| Formula | Symmetry | System | Method | Remark | Result |
|---|---|---|---|---|---|
| germanium(IV) sulfide (GeS2) | I-42d | substitutional Cd on the Ge site (Cd_{Ge}), 1 in 10 | GGA-PBEsol | doubtful: the moment doesn't fit the electron count, so bands are partly filled on this k-mesh | net spin moment of the cell 0.946 μB; largest spin moment on one atom 0.083 μB |
| AtNTh | P4/nmm | neutral interstitial H atom (H_{i}), 24-atom cell | r2SCAN+rVV10 | - | net spin moment of the cell 1 μB; largest spin moment on one atom 0.270 μB |
| ZrNb2Fe9 | R-3m | neutral Nb vacancy, 36-atom cell | HSE | - | net spin moment of the cell 56.74 μB; largest spin moment on one atom 2.776 μB |
| ZnSiO3 | Ibam | Cu substituting for Zn, 1 in 8 | revTPSS | - | net spin moment of the cell 1 μB; largest spin moment on one atom 0.672 μB |
| delafossite YCuO2 | R-3m | Nb substituting for Cu, 25% Nb | PBEsol+SOC | - | net spin moment of the cell 2 μB; largest orbital moment on one atom, in size 0.002 μB |
| MnSe4Sn | C2/m | neutral Se vacancy (V_{Se}) (next to 2 Mn and 1 Sn), 36-atom cell | HSE | - | net spin moment of the cell 19.98 μB; largest spin moment on one atom 4.061 μB |
| Ag2F8InNi | P2/m | neutral Ag vacancy (V_{Ag}), 24-atom cell | HSE12 | - | net spin moment of the cell 1 μB; largest spin moment on one atom 1.682 μB |
| cobalticyanic acid (CoC6N6H3) | P-31m | neutral interstitial Li atom (Li_{i}), 32-atom cell | r²SCAN | - | net spin moment of the cell 1 μB; largest spin moment on one atom 0.835 μB |